Calculated properties

With HSE03, we obtain for Ni₂CuSn (space group Fm-3m, No. 225) a near-Fermi-level density of states (DOS, window half-width ≈ 0.2 eV) of 0.392 states/eV per atom and a mean Fermi velocity ⟨v_F⟩ of 8.577 10⁵ m/s.
Calculations on Ag₄Au₅Zn (space group P2/m, No. 10) (+1% uniaxial strain along [100]) with HSE03+SOC yield a near-Fermi-level density of states (DOS, window half-width ≈ 0.2 eV) of 0.256 states/eV per atom.
With r2SCAN, we obtain for NaCl-type indium arsenide (at 1 GPa) a near-Fermi-level density of states (DOS, window half-width ≈ 0.2 eV) of 0.534 states/eV per atom and a mean Fermi velocity ⟨v_F⟩ of 8.041 10⁵ m/s.
Calculations on Ca₂TiRh₃ (space group R-3m, No. 166) with vdW-DF3-opt1 yield a near-Fermi-level density of states (DOS, window half-width ≈ 0.2 eV) of 0.777 states/eV per atom.
Calculations on ZrCd₃ (space group Pm-3m, No. 221) with MS0 yield a near-Fermi-level density of states (DOS, window half-width ≈ 0.2 eV) of 0.777 states/eV per atom and a mean Fermi velocity ⟨v_F⟩ of 4.102 10⁵ m/s.
With vdW-DF-cx, we obtain for Pb₄PtS₂Se₃ (space group R3m, No. 160) a near-Fermi-level density of states (DOS, window half-width ≈ 0.2 eV) of 0.354 states/eV per atom.
With r2SCAN, we obtain for In₄AlN₄Sb (space group R3m, No. 160) (+2% biaxial strain in the (0001) plane) a near-Fermi-level density of states (DOS, window half-width ≈ 0.2 eV) of 0.139 states/eV per atom, a strain energy E_s of 8.960 meV per atom and a direction-averaged in-plane stress σ_ip (positive for tension) of 4.074 GPa.
Calculations on Ta₂MoOs (space group Fm-3m, No. 225) (on the lattice of Ta2MoFe) with MN15-L yield a near-Fermi-level density of states (DOS, window half-width ≈ 0.2 eV) of 0.279 states/eV per atom and a mean Fermi velocity ⟨v_F⟩ of 5.213 10⁵ m/s.
With GAM, we obtain for CrFeH (space group Pmma, No. 51) (+1.5% biaxial strain in the (100) plane, other dimensions held) a near-Fermi-level density of states (DOS, window half-width ≈ 0.2 eV) of 0.866 states/eV per atom, a strain energy E_s of 5.666 meV per atom and a direction-averaged in-plane stress σ_ip (positive for tension) of 8.798 GPa.
With r2SCAN, we obtain for IrRu₈ (space group I4/mmm, No. 139) a near-Fermi-level density of states (DOS, window half-width ≈ 0.2 eV) of 1.020 states/eV per atom.
Calculations on Ni₃CuInBi (space group P3m1, No. 156) with TM yield a near-Fermi-level density of states (DOS, window half-width ≈ 0.2 eV) of 0.483 states/eV per atom.
Calculations on TaPtS4 (space group P2/m) (at 2 GPa) with v2-sregTM yield a near-Fermi-level density of states (DOS, window half-width ≈ 0.2 eV) of 0.548 states/eV per atom.